Computed values

- tetragonal BiGa2Se4 (space group P4/nnc, #126): HSE calculated direct band gap 2.86 eV, bandgap calculated with spin–orbit coupling (SOC) 2.00 eV
- trigonal GdTiSbO6 (space group P312, #149): r²SCAN atomic volume 13 A^3/atom
- Ti3GeO8 (space group C222), Al on Ge's site: the study of a defect (r²SCAN, against HSE06's band edges) formation energy of the defect with the Fermi level at mid-gap, under growth conditions that favour it 0.44 eV
- tetragonal AgZnGaSe3 (space group I-42d, #122), neutral zinc vacancy, Zn-rich: r²SCAN defect formation enthalpy ΔH_f 2.8 eV
- tetragonal Ba2S3 (space group I41md, #109): HSEsol atomic volume 28 A^3/atom
- cubic Ba8ScZr7O24 (space group Pm-3m, #221): r²SCAN0 ρ 6.15 g/cm3, energy above the convex hull of competing phases 37 meV atom⁻¹
- monoclinic TiNb2Te6 (space group C2/m, #12), (20-1) surface: r²SCAN+rVV10 electron work function 4.9 eV
- η-Ti3Zn3O, (311) surface: r²SCAN+rVV10 E_surf 2.2 J/m²
- MnP-type ZrTe (space group Pnma): r²SCAN+rVV10 compression modulus 95 GPa
- hexagonal Ti2SiN (space group P63/mmc, #194), neutral nitrogen vacancy: r²SCANh net magnetic moment of the vacancy supercell relative to the pristine supercell 0.00 Bohr magnetons
- C8O4Se2 (space group Pnnm): evGW0 from r²SCAN smallest direct gap from eigenvalue self-consistent GW0 3.36 eV
- ZnInAsTe (space group R3m): HSE calculated direct band gap 0.91 eV, ρ 5.52 g/cm3, energy above the convex hull of competing phases 14 meV atom⁻¹
- tetragonal EuNi4As2 (space group P42/mnm, #136): r²SCAN+rVV10 maximum on-site magnetic moment 6.60 Bohr magnetons, saturation magnetisation μ_0M_s 0.00 T, unsigned degree of spin polarisation at E_F 0.00 %, energy of the lowest non-ferromagnetic order relative to the ferromagnetic state -16 meV per magnetic atom
- monoclinic Pd8Au2Te (space group C2/m, #12): r²SCAN magnetic moment per atom 0.0 Bohr magnetons per atom
- tetragonal HfNbO4 (space group I41md, #109), fluorine in an interstitial position: r²SCAN F binding energy (one added atom) 3.03 eV, ΔV on adding one F atom -7.1 Å^3, change in the cell's net magnetic moment due to a single fluorine interstitial 1 Bohr magnetons
- cubic Ni2GeO4 (space group Fd-3m, #227), (100) surface, atoms: as cut: HSE06, as a correction to r²SCAN+U+rVV10 E_vac − E_VBM (HSE06) 7.47 eV, EA (HSE06) 3.53 eV
- rhombohedral Zn8In7BP8S8 (space group R3m, #160): B3LYP calculated bandgap energy 1.8 eV
- triclinic Ag2HgSnTe2S2 (space group P1, #1), ISPIN = 1: r²SCAN+rVV10 calculated bandgap energy 0.5 eV
- hexagonal Pm3Al (space group P63/mmc, #194): r²SCAN (remark: 4f levels left out) calculated bandgap energy 0.0 eV
- TlSbCl4 (space group P21/c): r²SCAN+rVV10 formation energy -1.1 eV atom⁻¹
- CsNbN2 (space group Fd-3m): r²SCAN+rVV10 modulus of rigidity 33 GPa, tensile modulus 91 GPa
- Al7CrTa16O48 (space group Fmmm): r²SCAN formation energy -3.0 eV atom⁻¹
- monoclinic Sr2AuP (space group P21/m, #11): r²SCAN+rVV10 modulus of rigidity 26 GPa, tensile modulus 66 GPa
- orthorhombic GeAsSe (space group P2221, #17): r²SCAN+rVV10 modulus of rigidity 17 GPa, tensile modulus 41 GPa